Calculations on a Sb-for-Bi substitution (Sb_Bi) in Cs2Rb2HgBi2 [No. 166] (12.5% Sb-doped) with HSE yield a calculated maximum gap around the Fermi energy of 0.880 eV and a calculated energy gap between occupied and unoccupied states of 0.880 eV.
Calculations on Co substituting for Pt in Sr2PtH4 [I4/mmm] (1 in 5) with HSE (remark: doubtful) yield a calculated maximum gap around the Fermi energy of 1.006 eV.
Calculations on a neutral Al self-interstitial (Al_i) in CdAl4P4Se [No. 160] (simulation box of 40 atoms) with r²SCAN+D3(BJ)-ATM yield a calculated maximum gap around the Fermi energy of 0.581 eV and a calculated energy gap between occupied and unoccupied states of 0.000 eV.
With HSE12, we obtain for a S-for-O substitution (S_O) in β-PbO2 (1/16 substitution) a calculated maximum gap around the Fermi energy of 0.484 eV and a calculated energy gap between occupied and unoccupied states of 0.484 eV. In the lab, undoped PbO2 (β, P42/mnm) shows an optical gap of 1.7 eV.
With HSE, we obtain for an Ag-for-Mg substitution (Ag_Mg) in CsRbMg2Sb2 [No. 99] (1/16 substitution) a calculated maximum gap around the Fermi energy of 1.387 eV and a calculated energy gap between occupied and unoccupied states of 0.000 eV.
Calculations on a S-for-Sb substitution (S_Sb) in LiMnSb [No. 129] (1/8 substitution) with HSE yield a calculated maximum gap around the Fermi energy of 1.065 eV and a calculated energy gap between occupied and unoccupied states of 0.000 eV.
With HSE, we obtain for a Zr-for-Zn substitution (Zr_Zn) in cubic ZnSe (1/16 substitution) a calculated maximum gap around the Fermi energy of 2.189 eV, a calculated energy gap between occupied and unoccupied states of 0.189 eV, a total spin magnetic moment of the cell of 2 μ_B and a largest atomic spin magnetic moment of 1.211 μ_B. When undoped ZnSe (cubic, F-43m) is measured, the band gap is 2.6 eV.
With LC-ωPBE, we obtain for PbZrO3 [Imma] a calculated maximum gap around the Fermi energy of 7.746 eV and a calculated energy gap between occupied and unoccupied states of 7.746 eV.
With B1WC, we obtain for O substituting for F in K2TlGaF6 [R-3] (1 in 18) a calculated maximum gap around the Fermi energy of 3.091 eV, a calculated energy gap between occupied and unoccupied states of 1.915 eV, a total spin magnetic moment of the cell of 1 μ_B and a largest atomic spin magnetic moment of 0.498 μ_B.
Calculations on HP2-SiS2 [No. 14] with vdW-DF-cx yield a calculated maximum gap around the Fermi energy of 2.856 eV and a calculated energy gap between occupied and unoccupied states of 2.856 eV.
With DD-RSH-CAM, we obtain for AgBi2Se3Cl [P21/m] a calculated maximum gap around the Fermi energy of 1.127 eV and a calculated energy gap between occupied and unoccupied states of 1.127 eV.
With vdW-DF-cx, we obtain for ZrGe2Si3N8 [No. 44] a calculated maximum gap around the Fermi energy of 1.907 eV and a calculated energy gap between occupied and unoccupied states of 1.907 eV.